| Compound | Symmetry | System | Method | Remark | Result |
|---|---|---|---|---|---|
| the reaction CH3CCHC(CH3)O* → CH3CCHCCH3* + O* on Al/Rh-terminated RhAl(110) | - | - | harmonic transition-state theory on rev-vdW-DF2 | this method missed its lab check on barriers | decadic logarithm of the forward rate coefficient in s⁻¹ at 200 °C 7.5; decadic logarithm of the forward rate coefficient in s⁻¹ at 300 °C 8.4; decadic logarithm of the forward rate coefficient in s⁻¹ at 400 °C 9.0; base-10 logarithm of the per-site reverse rate constant in s⁻¹ at 300 °C and unit coverages 4.6 |
| gas-phase EI fragmentation pathway CHFCl₂ + e⁻ → CHCl₂ + F⁺ + 2e⁻ | - | - | r2SCAN-D4//ωB97X-D3(BJ) | - | minimum energy thermochemically required for the reaction at 0 K 22.00 eV |
| amorphous InGaZnO4 of low density (4.75 g/cm³) | - | Zn atom (bonded to 4 O at 1.93 to 2.10 Å), defect-free, quenched sample 4 | r2SCAN with semicore states | such values missed their lab check; a learned potential made the glass; the sign means little, as η is near 1 | nuclear quadrupole coupling constant C_Q of ⁶⁷Zn 27.3 MHz |
| c-Si | - | antimony-vacancy pair (Sb_Si–V_Si), lowest-energy structure on the migration pathway | r2SCAN meta-GGA | a rival form or path lies close; this method missed its lab check | lowest principal value of the defect elastic dipole, q = -1, Fermi energy at the valence-band maximum (expansion positive) -21.6 eV; elastic dipole P_mid (intermediate eigenvalue, positive for outward expansion of the crystal), charge -1, EF = VBM 0.9 eV; largest principal value of the elastic dipole tensor in charge state -1 with the Fermi level at the VBM (positive for lattice expansion) 0.9 eV |
| Ir adatom on Cl-covered Ir(111) (θ = 0.25 ML) | - | - | r2SCAN+rVV10 | not checked against measurements; the adatom is metastable, as it's lower once it enters or rearranges the surface; it may sink or react before it hops; the slab's magnetism may be an artefact; the added element's arrangement is assumed | lowest hopping diffusion barrier 0.395 eV |
| single Al adatom on a monolayer of Al adopting the in-plane lattice of Ru(0001) | - | - | RPBE | the same calculation in r2SCAN+rVV10 missed its lab check on metal adatoms; the added element's arrangement is assumed | ΔE_ads from the free atom (negative = exothermic) -2.374 eV |
| gaseous SnMe3(NHtBu) | - | name: (tert-butylamido)trimethyltin | r2SCAN-D4//ωB97X-D3(BJ) | not checked against measurements; the ion is at best metastable | adiabatic EA -0.31 eV; anion VDE 0.91 eV |
| gas-phase reaction P(tBu)3 → P(tBu)2 + tBu | - | - | PBE0-D3(BJ) | - | P-C bond length to the leaving ligand in the reactant 1.910 angstrom; overall Wiberg-Mayer bond order between the leaving ligand and the rest of the complex 0.92; relaxed force constant of the dissociating bond 208 N/m; total Bader charge of the departing ligand in the reactant complex -0.37 e; electronic dissociation energy to unrelaxed fragments 293 kJ/mol |
| gaseous MoCpH | - | name: (cyclopentadienyl)hydridomolybdenum | ωB97M-V//ωB97X-D3(BJ) | a ground state's spin is unsure | ΔEel(triplet → quintet) 0.09 eV |
| gas-phase reaction InEt2 → InEt + Et | - | - | a collision-limit estimate on ωB97M-V//PBE0-D3(BJ) | not checked against measurements | log10 k∞ (s⁻¹), upper bound, 200 °C 8.3; log10 k∞ (s⁻¹), upper bound, 300 °C 10.1; log10 k∞ (s⁻¹), upper bound, 400 °C 11.4 |
| Si-for-Ru substitution at the Σ5 (210)[001] symmetric tilt grain boundary in RuAl of CsCl type | - | one segregated atom for every 1.19 nm² of boundary | DFT (PBEsol) | not checked against measurements | solute-induced change in the work of separation per solute atom in the Rice-Wang model, lowest-energy site on either fracture surface (negative = embrittling) -0.89 eV |
| α-cristobalite SiO2(101) with 4.9 single silanols per nm² | - | band of the O-H stretch of hydrogen-bonded OH bonded to Si (one mode per cell) at the reacting site before the step Hf-O-H* + SiH3(NiPr2) → Hf-O-SiH3* + HNiPr2 (earlier: HfCl4 binds at O-H and loses Cl as HCl, then H2O replaces the grafted group's Cl with OH, releasing HCl (three times)), 1.6 nm² cell | rev-vdW-DF2 | not checked against measurements | infrared band strength per cell for out-of-plane polarisation 240 km/mol |
| bcc Mo(100) under a thin melt-quenched SiO2 layer deposited with about 4 extra O atoms per nm² | - | layer of 43 atoms per nm², mean of 2 samples, 159 Å² surface cell | r2SCAN + Boltzmann transport | this method missed its lab check; a learned potential made the layer; the bare face reconstructs in this cell | non-specularity 1 − p of electron scattering (0 if specular) 0.786; one surface's contribution to (ρ − ρ0)d in a thick film 10.05 μΩ cm nm |
| YRu₂P₂ | No. 139 | cell and coordinates from the r²SCAN meta-GGA | PBEsol + Boltzmann transport with a constant mean free path | not checked against measurements | Δρ⊥/ρ0 (orbital, averaged over three axes, Bλ = 100 T·nm) 0.93 %; Δρ⊥/ρ0 (orbital, averaged over three axes, Bλ = 1000 T·nm) 19 %; ordinary (orbital) longitudinal magnetoresistance averaged over three axes at a field–mean-free-path product of 100 T nm 0.52 %; ordinary (orbital) longitudinal magnetoresistance averaged over three axes at a field–mean-free-path product of 1000 T nm 10 % |
| the hcp Ru(0001) / bcc Mo(110) junction | - | the lowest in energy of 3 small samples, listed from the bottom up, matched at 15:14 surface cells, strained by up to 1.4%, each crystal's close-packed rows turned from the last one's by 11°, with about 25% of the atoms exchanged at random between the two interfacial planes | r2SCAN meta-GGA | the mixing is imposed, and needn't be stable | shortest Ru–Mo bond length at the Ru(bottom)/Mo(top) interface 2.45 angstrom |
| clean Cu(111) surface | - | reaction HfI4 → HfI3* + I* at a full inhibitor layer of acetylacetone (enol) (bound by Hacac → C5H7O2* + ½ H2; 2.7 per nm²), 1.48 nm² slab cell, gas phase at 10 Pa | transition-state theory on r2SCAN+rVV10 | not checked against measurements; from a constrained structure, not a true saddle; the inhibitors move aside, over an unknown barrier; the rate leaves out the wait in a deeper state, so may be far too fast; the top may be a constrained point on the way into the layer; with estimated vibrations | log10 of the net turnover frequency in s⁻¹ at 150 °C, neglecting competing reactions 0.5; log10 of the net turnover frequency in s⁻¹ at 250 °C, neglecting competing reactions 0.0; log10 of the net turnover frequency in s⁻¹ at 350 °C, neglecting competing reactions -0.3 |
| GaSb-I | - | gallium-site tin (Sn_Ga), charge state +1 | HSE06 hybrid DFT | - | Sn–Sb distance to the 4 nearest Sb neighbors 2.79 angstrom; Sn–Sb bond-stretching force constant (4 nearest Sb neighbours) 6.2 eV/Å² |
| diamond-cubic Ge | Fd-3m | O on Ge's site, with the pure elements as reservoirs | HSE06 hybrid DFT | an unsure finite-size correction; not converged with the cell's size; not checked against measurements | E_f(q = -2, EF = E_VBM) 1.61 eV |
| 4H-SiC | P63mc | As on Si's site next to F on C's site, in its lowest form at each charge | HSE06 hybrid DFT | it may have changed its form; not checked against measurements | change in defect formation energy at -2% biaxial strain in the (001) plane for charge state +2, with the Fermi level at the VBM 524 meV |
| a-Al₂O₃ with a surface OH coverage of 7.2 per nm² | - | reaction O-H* + MoCp2H2 → O-MoH2(C5H5)* + CpH (MoCp2H2 = bis(cyclopentadienyl)dihydridomolybdenum) at a full inhibitor layer of acetic acid (bound by AcOH + OH* → C2H3O2* + H2O; 5.4 per nm²), 1.11 nm² slab cell, gas phase at 10 Pa | transition-state theory on rev-vdW-DF2//r2SCAN+rVV10 | not checked against measurements; one patch of a glass that a learned potential made; the reference layer relaxed to a lower form; the slab has a lower form; with estimated vibrations | log10[k(250 °C)/s⁻¹] for the adsorbed precursor state reacting -27.1 |
| elementary step Ni(PF₃)* + * → Ni* + PF₃* on NiSi(111) (Ni/Si termination) | - | - | r2SCAN+rVV10//rev-vdW-DF2 | this method puts whole depositions too far uphill | reaction energy E_rxn, non-interacting separate adsorbates 0.88 eV |
| added hydrogen atom in amorphous WN | - | in one cell, at the highest saddle of the easiest endless path, with nearby atoms W 1.76, W 1.79, W 1.84, N 2.00 Å away, without zero-point energy | PBEsol on rescaled r2SCAN geometries | not checked against measurements; for H in metallic glasses such barriers are mostly above the measured ones; a learned potential made the glass | per-atom permeation barrier relative to gaseous H₂ 1.25 eV; diffusion energy barrier 1.68 eV |
| hydrogenated amorphous silicon nitride (SiN:H) with 20% H (modelled as Si44N62H26) | - | reaction Si-N + HF → Si-F + H-N of one molecule with one Si-N bond, at one 1.86 Å bond picked for a low product, with the attacked Si bonded to 4 N, and the leaving N to 3 Si at angles of 120° and 128° to the bond | r2SCAN+rVV10 | this method missed its lab check on reaction energies; the glass is a bond-switching model | reaction free energy (25 °C, 1 bar of each gas) -1.40 eV; reaction free energy (400 °C, 1 bar of each gas) -0.79 eV; reaction free energy (900 °C, 1 bar of each gas) 0.00 eV |
| gaseous Si(NH2)3 | - | name: triamidosilicon | ωB97X-D3(BJ) | - | zero-point vibrational energy (ZPVE) 2.134 eV |
| TaSi2 | P6222 | randomly placed Ta vacancies, 5.8 per 100 lattice sites, or 17% of the Ta sites, atoms at rest, averaged over directions | r2SCAN + Kubo-Greenwood on PBEsol geometries | not checked against measurements | electrical resistivity in the T → 0 limit 182 micro-ohm cm; specific residual resistivity of the defects ρ0/c 31 μΩ cm per % of sites |
| near-interfacial oxygen vacancy in the Si₄O₅N₂/Si(001) system | - | 1.9 Å into the amorphous Si4O5N2 from interface 1, total charge 0, reaction: among the atoms of Si-Si + H2O, a step that breaks Si-Si and O-H and forms Si-H and Si-H | r2SCAN meta-GGA | one path at one site in one model; not checked against measurements | EIS relative to neutral site + H₂O(g) 0.58 eV; FS energy referenced to the separated reactants, neutral site and gas-phase H₂O 0.71 eV |
| TMIn on the bare GaN(10-10) surface | - | coverage 1.01 per nm², reacted: split into InCH3 (on Ga and N), CH3 (on N) and CH3 (on Ga), 2 In-C bonds opened | rev-vdW-DF2//r2SCAN+rVV10 | not checked against measurements; other products may be lower | E_ads for reactive adsorption from the gas phase (negative if exothermic) -3.32 eV |
| Au6 cluster adsorbed on monolayer WSe₂ | - | non-reacted adsorption configuration | HSE06+D3(BJ)//r2SCAN+rVV10 | the same calculation in r2SCAN+rVV10 missed its lab check; the flat form isn't level | energy of the heaped or upright form less the flat-lying form 0.33 eV |
| unsupported (101) nanosheet comprising 6 cationic layers of t-ZrO₂ (P42/nmc) | - | indexed on a 3.6 × 3.6 × 5.2 Å cell, bare, doped with 1 Ti for Zr per 45 Å² cell, dopants in the middle layers | r2SCAN+rVV10 | not checked against measurements; the k-mesh can miss a band edge | IP (surface with the higher vacuum level) 7.14 eV; ionization potential (IP) at the face with the lower vacuum level 7.11 eV; EA (higher-vacuum-level surface) 3.60 eV; depth of the conduction band minimum below the lower of the two surface vacuum levels 3.58 eV; theoretical Eg (counting any surface states) 3.54 eV |
| Y in place of Hf paired with a vacancy of O at the 180° domain wall on (100) in polar orthorhombic (Pca21) Hf0.5Zr0.5O2 | - | with the tetragonal pattern kept and the polar layers in register, cations ordered in planes that alternate along c, charge +1, defect at (0, 0, 0) and (0.25, -0.25, 0.25) of the non-polar parent's cell, 3-fold O site, one defect per 51 Å² of wall | r2SCAN on r2SCAN+rVV10 geometries | not checked against measurements; the defect changes its form as the wall passes; a layer can be half reversed, so the wall's places are only nominal; the wall slides freely from some places; the fixed cell favours places midway through a step; the wall is held partway through a step, so it depends on the defects' spacing; uncorrected for its images' field, which can attract the wall | binding energy of the defect to the domain wall, positive for attraction 0.621 eV |
| N_O defect in a-Ga-Zn-O (Ga/Zn = 5/1) | - | O site, d(Ga–O) = 1.79, 1.88, 1.91 Å in the defect-free cell | r2SCAN meta-GGA | a learned potential made the glass; not checked against measurements, and a related check on crystals missed; the RPA puts such levels lower in energy; one site in one model | (+1/-1) thermodynamic transition level below the conduction band edge 1.58 eV |
| clean Mo(110) surface | - | reaction MoO2Cl2 → MoOCl2* + O* at a full inhibitor layer of pivalic acid (bound by tBuCOOH → C5H9O* + O* + ½ H2; 2.6 per nm²), 1.54 nm² periodic slab model | rev-vdW-DF2//r2SCAN+rVV10 | not checked against measurements; from a constrained structure, not a true saddle; the inhibitors move aside, over an unknown barrier; the top may be a constrained point on the way into the layer | transition-state energy relative to the separated reactants 0.04 eV; increase in TS energy caused by the inhibitor, relative to the uninhibited surface, each at its best site 4.68 eV |